{"compound": "HfCu2", "space_group": "P6/mmm", "method": "PBEsol", "average DOS within approximately ±0.2 eV of the Fermi level [states/eV per atom]": 0.478, "mean magnitude of the group velocity on the Fermi surface [10⁵ m/s]": 4.549}
{"compound": "CPb2", "space_group": "I-4m2", "method": "optB88-vdW", "average DOS within approximately ±0.2 eV of the Fermi level [states/eV per atom]": 0.548}
{"compound": "Ba2C", "space_group": "P4/nmm", "method": "PBEsol", "average DOS within approximately ±0.2 eV of the Fermi level [states/eV per atom]": 1.300, "Drude plasma energy ħω_p averaged over directions [eV]": 1.545, "ab-plane unscreened plasma frequency [eV]": 1.741, "Drude plasma energy ħω_p along the c axis [eV]": 1.050, "direction-averaged ρλ [10⁻¹⁶ Ω m²]": 41.70, "product of resistivity and electron mean free path in the ab plane [10⁻¹⁶ Ω m²]": 33.48}
{"compound": "Nb3Ta2Ti", "space_group": "P4/mmm", "method": "HSE06", "average DOS within approximately ±0.2 eV of the Fermi level [states/eV per atom]": 1.403}
{"compound": "In7Pb2", "space_group": "P-31m", "method": "vdW-DF-cx", "remark": "doubtful", "average DOS within approximately ±0.2 eV of the Fermi level [states/eV per atom]": 0.462}
{"compound": "AuV8", "space_group": "I4/mmm", "system": "+1% equibiaxial strain in (001)", "method": "r²SCAN", "average DOS within approximately ±0.2 eV of the Fermi level [states/eV per atom]": 0.973, "E_strained − E_unstrained [meV atom⁻¹]": 2.299, "half-trace of the in-plane stress tensor (compression negative) [GPa]": 2.739}
{"compound": "Co2LiP2", "space_group": "I4/mmm", "method": "WC", "average DOS within approximately ±0.2 eV of the Fermi level [states/eV per atom]": 0.546}
{"compound": "IrMgNiZr", "space_group": "F-43m", "method": "r²SCAN-L", "average DOS within approximately ±0.2 eV of the Fermi level [states/eV per atom]": 0.618, "mean magnitude of the group velocity on the Fermi surface [10⁵ m/s]": 4.742}
{"compound": "L12 CrPt3", "space_group": "Pm-3m", "system": "+2.25% equibiaxial strain in (110)", "method": "AM05", "average DOS within approximately ±0.2 eV of the Fermi level [states/eV per atom]": 1.250, "mean magnitude of the group velocity on the Fermi surface [10⁵ m/s]": 2.882, "spin polarization near the Fermi level [%]": 58.72, "maximum local spin moment [μB]": 2.707, "E_strained − E_unstrained [meV atom⁻¹]": 20.79, "half-trace of the in-plane stress tensor (compression negative) [GPa]": 10.16, "lab value": "unstrained CrPt3 (Pm-3m): ordered moment = 2.22 μB (for Cr, 300 K, ordered alloy)"}
{"compound": "F5Fr2Zn", "space_group": "P4/mmm", "system": "+2% strain along [110], no Poisson relaxation", "method": "optB88-vdW", "remark": "doubtful: the average over energy may be far from the value at the Fermi level itself, and can even change the other way", "average DOS within approximately ±0.2 eV of the Fermi level [states/eV per atom]": 0.900}
{"compound": "AuInNi2", "space_group": "P4/mmm", "method": "optPBE-vdW", "remark": "doubtful", "average DOS within approximately ±0.2 eV of the Fermi level [states/eV per atom]": 0.347, "mean magnitude of the group velocity on the Fermi surface [10⁵ m/s]": 3.404}
{"compound": "ordered Ta0.5Nb0.5Mo2", "space_group": "P-3m1", "method": "HSE06", "average DOS within approximately ±0.2 eV of the Fermi level [states/eV per atom]": 0.477}